DFT results

DFT (r2SCAN) predicts that an Au_Hf center in HfZrO4 (No. 7) (spin state with total moment 1 μB for defect charge -4 and 0 μB for defect charge -5, metastable form of the defect at charge -4) (remark: one charge is never the lowest (negative U); it has rearranged away from the named sites; an unsure charge correction; such barriers missed their lab check, and real ones can be far lower) has a ΔE_b for electron capture, q = -4 (classical, from potential energy curves along the configuration coordinate) of 0.08 eV and a Marcus barrier for electron capture in charge state -4 of 0.10 eV.
hybrid DFT (HSE06) gives a Pd_Ti center in rutile TiO2 (spin magnetic moments of 0 and 1 μB in charge states 0 and -1, respectively) (remark: depends on the cell's size; from an extrapolated curve; such barriers missed their lab check, and real ones can be far lower) a ΔE_b for electron capture, q = 0 (classical, from potential energy curves along the configuration coordinate) of 0.11 eV.
hybrid DFT (HSE06) predicts that a W_i center in alpha-Al2O3 (No. 167) (spin magnetic moments of 2 and 1 μB in charge states +2 and +1, respectively) (remark: from an extrapolated curve; such barriers missed their lab check, and real ones can be far lower) has a ΔE_b for electron capture, q = +2 (classical, from potential energy curves along the configuration coordinate) of 0.57 eV.
HISS gives the Ti_Si–V_N complex in β-Si3N4 (N site in a shell of 3 Si, mean radius 1.73 Å, charge states 0 and -1 with net moments of 1 μB and 0 μB respectively) (remark: a lower electronic state was found; such barriers missed their lab check, and real ones can be far lower) a ΔE_b for electron capture, q = 0 (classical, from potential energy curves along the configuration coordinate) of 1.08 eV, a Marcus barrier for electron capture in charge state 0 of 1.16 eV, a classical hole capture barrier at charge -1 from the configuration coordinate diagram of 2.00 eV and a Marcus barrier for hole capture in charge state -1 of 1.28 eV.
DD-r2SCAN predicts that a Na_In center in c-In2O3 (In site in a shell of 6 O, mean radius 2.19 Å, charge states +1 and 0 with net moments of 1 μB and 0 μB respectively) (remark: the same atoms are lower as another defect; the carrier changes its orbital on the way; the host also self-traps holes; from an extrapolated curve; such barriers missed their lab check, and real ones can be far lower) has a classical hole capture barrier at charge 0 from the configuration coordinate diagram of 0.00 eV.
HISS gives the Mg_Al–V_Al complex in wurtzite AlN (spin magnetic moments of 2 and 1 μB in charge states -2 and -3, respectively) (remark: the pair isn't bound at some charges; from an extrapolated curve; such barriers missed their lab check, and real ones can be far lower) a ΔE_b for electron capture, q = -2 (classical, from potential energy curves along the configuration coordinate) of 1.47 eV and a classical hole capture barrier at charge -3 from the configuration coordinate diagram of 2.12 eV.
DD-r2SCAN predicts that the Hf_Ga–V_Ga complex in β-Ga2O3 (at Ga sites with 4 O neighbors (average 1.84 Å) and 4 O neighbors (average 1.84 Å), spin moment 1 μB in the -1 charge state and 0 μB in the -2 charge state, with the -2 charge state in a metastable structure) (remark: it has rearranged away from the named sites; one charge is never the lowest (negative U); the host also self-traps holes; from an extrapolated curve; such barriers missed their lab check, and real ones can be far lower) has a classical hole capture barrier at charge -2 from the configuration coordinate diagram of 0.61 eV.
hybrid DFT (HSE06) gives the S_C–N_i complex in 4H-SiC (at the h site of C, total magnetic moment 1 μ_B for q = 0 and 0 μ_B for q = -1, metastable configuration for q = 0) (remark: one charge is never the lowest (negative U); such barriers missed their lab check, and real ones can be far lower) a ΔE_b for electron capture, q = 0 (classical, from potential energy curves along the configuration coordinate) of 0.32 eV, a Marcus barrier for electron capture in charge state 0 of 0.43 eV and a Marcus barrier for hole capture in charge state -1 of 0.32 eV.
HISS gives vanadium (V, which isn't a vacancy) on Ti's site in tetragonal SrTiO3 (I4/mcm) (net spin 1 μB at charge 0 and 2 μB at charge -1) (remark: the carrier changes its orbital on the way; depends on the cell's size; may include a distortion of the host itself; from an extrapolated curve; such barriers missed their lab check, and real ones can be far lower) a classical hole capture barrier at charge -1 from the configuration coordinate diagram of 0.57 eV.
DD-r2SCAN predicts that a vacancy of O next to interstitial H in monoclinic HfO2 (P21/c) (on the O site with 3 Hf neighbours at a mean 2.08 Å, net spin 0 μB at charge +3 and 1 μB at charge +2) (remark: one charge is never the lowest (negative U); the pair isn't bound at some charges; from an extrapolated curve; such barriers missed their lab check, and real ones can be far lower) has a ΔE_b for electron capture, q = +3 (classical, from potential energy curves along the configuration coordinate) of 0.42 eV.
hybrid DFT (HSE06) predicts that an O_i center in hexagonal La2O3 (spin magnetic moments of 1 and 0 μB in charge states -1 and -2, respectively) (remark: one charge is never the lowest (negative U); the carrier changes its orbital on the way; the host also self-traps holes; from an extrapolated curve; such barriers missed their lab check, and real ones can be far lower) has a classical hole capture barrier at charge -2 from the configuration coordinate diagram of 0.03 eV.
HISS gives Ag on Zn's site next to a vacancy of O in wurtzite ZnO (P63mc) (net spin 0 μB at charge +1 and 1 μB at charge 0) (remark: one charge is never the lowest (negative U); from an extrapolated curve; such barriers missed their lab check, and real ones can be far lower) a ΔE_b for electron capture, q = +1 (classical, from potential energy curves along the configuration coordinate) of 0.01 eV, a Marcus barrier for electron capture in charge state +1 of 0.01 eV and a Marcus barrier for hole capture in charge state 0 of 0.27 eV.